1. ordered Cd0.5Zn0.5Te [P3m1]: HSE06 ΔEf -0.6 eV/atom